First-principles data

At the HSE06-D3(BJ)//r2SCAN+rVV10 level, the reaction Si3H8(g) → Si3H7* + H* (dissociative adsorption) at two bonded surface atoms (bare Si and bare Si) on silicon (110) passivated with hydrogen except at the sites involved (calculated in a cell of 1.25 square nanometers) (remark: its k-points omit Γ, so the gap may be too wide) shows a calculated energy gap of the unreacted thin slab including surface states of 1.40 eV, an E_HOMO − E_vac of the slab before the reaction step of -5.35 eV, a lowest unoccupied energy level of the starting slab with respect to vacuum of -3.95 eV, a calculated HOMO–LUMO gap of the thin slab at the TS (including surface states) of 1.91 eV and a calculated band gap E_g of the thin slab with its surface states in the product-adsorbed configuration of 2.49 eV.

At the ωB97M-V/C-PCM//B3LYP-D4 level, the aqueous oxidation of the Si-Sb bond of SiH2(OH)-SbH2 (a cluster model of antimony-doped silicon) by H2O2 (stepwise oxidative pathway, 1 M etchant, 3 added explicit waters) (remark: this method missed its lab check) shows a relative Gibbs energy of the pre-reactive complex (25 °C, separated reactants as zero) of 28.9 kJ mol⁻¹, a ΔG of the first intermediate (adduct) vs. separated reactants at 25 °C of 79.9 kJ mol⁻¹, a ΔG‡(TS2) with respect to the separated reactants for Si–Sb bond scission at 25 °C of 72.8 kJ mol⁻¹, a ΔG(separated reactants → Int2) at 25 °C, with the bond cleaved and a new substituent on the central atom of 66.3 kJ mol⁻¹, a Gibbs energy of the third transition state relative to the separated reactants (Sb-O forms, O-O breaks and H transfer, 25 °C) of 88.8 kJ/mol and a ΔG(separated reactants → product complex) at 25 °C of -399.6 kJ mol⁻¹.

At the r2SCAN+rVV10 level, a free-standing (100) slab of nonpolar orthorhombic (Pbcn) ZrO2 with 2 cation layers (indices defined for lattice constants 5.0, 5.6, 5.2 Å, nothing adsorbed) (remark: not checked against measurements; the Pbcn crystal isn't quite a minimum; the film left that phase as it relaxed, and what it became depends on the search) shows a slab energy in excess of the bulk crystal divided by the total area of both surfaces of 1.445 J m⁻², an energy difference E − E_m (m: bulk monoclinic P21/c phase) of 1454.7 meV per cation and an abs. face-to-face vacuum-level offset of 0.00 eV.

According to transition-state theory on r2SCAN+rVV10, MoO2Cl2 adsorbed on a full inhibitor layer of (dimethylamino)trimethylsilane (bound by SiMe3(NMe2) → SiC5H14N* + ½ H2; 1.9 per nm²), less one molecule per cell, on bare Ru(0001) (1.57 nm² cell, gas at 10 Pa) (remark: not checked against measurements; with estimated vibrations) has a log10 of the equilibrium fractional coverage of the molecular (non-dissociated) precursor state at 400 °C, ignoring its reactions of 0.0.

At the r2SCAN ΔSCF on r2SCAN+rVV10 geometries level, a surface Si atom (bonded to 3 O, and to O of the adsorbate; 1.9 Å below the adsorbate-free surface's top heavy atom) beside reacted COF2 (turned into CHF2O2 (with OH from the slab, on Si)) on (101) surface of α-cristobalite SiO2 with a single-silanol density of 4.9 nm⁻² (adsorbed at a surface density of 0.61 × 10¹⁴ per cm²) (remark: its lab check passed, but had no case like this; other products may be lower) shows an E_B(Si 2p3/2) (adsorbate-free surface E_vac = 0, calibrated to one experimental line) of 108.88 eV, a XPS chemical shift of Si 2p3/2 from the substrate component of 0.23 eV, a Si 2p3/2 initial-state shift vs. the substrate line of 0.21 eV and a core-hole screening contribution to the Si 2p3/2 BE shift relative to the substrate signal of 0.02 eV.

At the rev-vdW-DF2 on r2SCAN+rVV10 geometries level, single Sc atom on free-standing graphene with a six-atom vacancy (one ring removed) whose 6 edge atoms are substituted by N (remark: the same calculation in r2SCAN+rVV10 missed its lab check) shows a −ΔE_ads at the most stable site, relative to the free atom of 7.38 eV and a ΔE at the most stable site, relative to an adatom on the defect-free sheet of -5.83 eV.

According to r2SCAN, Cl at the symmetric Σ5 (310)[001] tilt GB in Mo (bcc) (Mo-site substitution, solute areal density 1.27 nm⁻²) has a closest Cl-Mo approach of 2.46 Å, a Bader charge on the chlorine solute of -0.83 e and a Δδ_n (normal expansion, relative to clean GB) of -0.01 Å.

According to PBEsol, fcc Cu (remark: not checked against measurements) has a squared Drude plasma energy of 82.4 eV².

At the PBEsol on r2SCAN geometries level, the (111) intrinsic stacking fault in cubic SiC (space group F-43m, #216) (in-plane biaxial strain of −2% (negative = compressive)) (remark: not checked against measurements) shows a fault energy per unit area of -23.2 mJ/m².

At the rev-vdW-DF2 level, SiMeCl3 adsorbed on bare C54-TiSi2(001) (adsorbed as the whole molecule, 0.64 per square nanometre) (remark: the thin slab distorts; the surface is metastable, as it has a lower form; at best metastable, as a reacted form is lower in r2SCAN+rVV10) shows a shortest bond length between an Cl atom of the adsorbate and an Ti atom of the surface of 2.73 Å.

At the HSE06 on r2SCAN geometries level, a Ga atom (neighbours O at 1.83, 1.84 and 1.91 Å; nearest metal Zn at 3.12 Å; 1.85 Å from the defect) with the most spin in its sphere at an O vacancy (charge +1; the missing O was bonded to 2 Ga and 1 Zn; nearest metals Ga at 1.8 Å, Zn at 2.0 Å, In at 2.5 Å, Ga at 3.0 Å and Zn at 3.2 Å) in amorphous In-Ga-Zn-O (In:Ga:Zn = 2:3:1) (remark: not checked against measurements; a learned potential made the glass; it may ionize in a larger cell; this method's Ga and In couplings were 30 to 70% too small in two measured radicals; the isotropic part lacks core polarization; this form is never the stable one in HSE06) shows an isotropic ⁶⁹Ga hyperfine interaction A_iso of 2157 MHz, a ⁶⁹Ga hyperfine tensor principal component with the smallest absolute value of 2093 MHz, a ⁶⁹Ga HFC tensor principal value of intermediate magnitude of 2095 MHz and a ⁶⁹Ga hyperfine coupling A_zz (largest-magnitude principal value) of 2282 MHz.

According to HSE06, hexagonal Nb3PbS6 (space group P6_3/mcm, #193) (after r2SCAN structural relaxation) has a resistivity–mean free path product for transport along a, constant-λ approximation of 26.6 ×10⁻¹⁶ Ω m², a c-axis ρ₀λ figure of merit in the constant-mean-free-path approximation of 726 ×10⁻¹⁶ Ω m² and a resistivity × mean free path (constant MFP, based on direction-averaged conductivity) of 39.1 ×10⁻¹⁶ Ω m².